Computed values

theta-Al2O3 (C2/m), N on O's site, on the O site with 4 Al neighbours at a mean 1.93 Å, net spin 1 μB at charge 0 and 0 μB at charge -1, in a metastable form at charge 0 by r²SCAN (remark: from an extrapolated curve; such values missed their lab check) -> E_rel (q = 0, from the q = -1 geometry) 1.23 eV, Huang–Rhys factor in charge state 0, starting from the geometry of charge state -1 20
baddeleyite (zirconium oxide), zinc replacing zirconium, M_tot = 1 μ_B at q = -1, M_tot = 0 μ_B at q = -2 by r²SCAN (remark: one charge is never the lowest (negative U); from an extrapolated curve; such values missed their lab check) -> E_rel (q = -1, from the q = -2 geometry) 0.69 eV, Huang–Rhys factor in charge state -1, starting from the geometry of charge state -2 18
diamond cubic elemental silicon (No. 227), substitutional carbon dopant next to a chlorine interstitial, overall spin moment 1 μB when the defect charge is 0, 0 μB when it is -1, metastable arrangement when it is 0 by HSE06 (remark: it has rearranged away from the named sites; such values missed their lab check) -> E_rel (q = 0, from the q = -1 geometry) 0.22 eV, Huang–Rhys factor in charge state 0, starting from the geometry of charge state -1 16, accepting-mode phonon energy ħΩ for charge state 0, along the 0/-1 configuration coordinate 14 meV, E_rel (q = -1, from the q = 0 geometry) 0.26 eV, Huang–Rhys factor in charge state -1, starting from the geometry of charge state 0 16, accepting-mode phonon energy ħΩ for charge state -1, along the 0/-1 configuration coordinate 16 meV
beta-Si3N4 (P63/m), Hf on Si's site next to a vacancy of N, on the N site with 3 Si neighbours at a mean 1.74 Å, net spin 0 μB at charge -1 and 1 μB at charge -2, in a metastable form at charge -1 by r²SCAN (remark: such values missed their lab check) -> E_rel (q = -1, from the q = -2 geometry) 0.66 eV, Huang–Rhys factor in charge state -1, starting from the geometry of charge state -2 13, accepting-mode phonon energy ħΩ for charge state -1, along the -1/-2 configuration coordinate 39 meV, E_rel (q = -2, from the q = -1 geometry) 0.65 eV, Huang–Rhys factor in charge state -2, starting from the geometry of charge state -1 13, accepting-mode phonon energy ħΩ for charge state -2, along the -1/-2 configuration coordinate 39 meV
hafnium zirconate (No. 7), nitrogen interstitial, M_tot = 0 μ_B at q = +1, M_tot = 1 μ_B at q = 0 by HISS (remark: a lower electronic state was found; such values missed their lab check) -> E_rel (q = +1, from the q = 0 geometry) 1.99 eV, E_rel (q = 0, from the q = +1 geometry) 3.87 eV
wurtzite zinc(II) oxide, gallium replacing zinc next to a zinc vacancy, M_tot = 1 μ_B at q = 0, M_tot = 0 μ_B at q = -1 by HISS (remark: such values missed their lab check) -> E_rel (q = 0, from the q = -1 geometry) 0.92 eV, Huang–Rhys factor in charge state 0, starting from the geometry of charge state -1 28, accepting-mode phonon energy ħΩ for charge state 0, along the 0/-1 configuration coordinate 28 meV, E_rel (q = -1, from the q = 0 geometry) 1.08 eV, Huang–Rhys factor in charge state -1, starting from the geometry of charge state 0 28, accepting-mode phonon energy ħΩ for charge state -1, along the 0/-1 configuration coordinate 34 meV
beta-gallia (No. 12), tantalum replacing gallium, 6-fold O-coordinated Ga site, mean distance 2.00 Å, total magnetic moment 0 μB for q = +2 and 1 μB for q = +1 by HSE06 (remark: from an extrapolated curve; such values missed their lab check) -> E_rel (q = +1, from the q = +2 geometry) 1.02 eV, Huang–Rhys factor in charge state +1, starting from the geometry of charge state +2 20
α-beryllia, oxygen vacancy, M_tot = 0 μ_B at q = 0, M_tot = 1 μ_B at q = -1 by HSE06 (remark: one charge is never the lowest (negative U); such values missed their lab check) -> E_rel (q = 0, from the q = -1 geometry) 1.62 eV, Huang–Rhys factor in charge state 0, starting from the geometry of charge state -1 19, accepting-mode phonon energy ħΩ for charge state 0, along the 0/-1 configuration coordinate 77 meV, E_rel (q = -1, from the q = 0 geometry) 1.38 eV, Huang–Rhys factor in charge state -1, starting from the geometry of charge state 0 16, accepting-mode phonon energy ħΩ for charge state -1, along the 0/-1 configuration coordinate 75 meV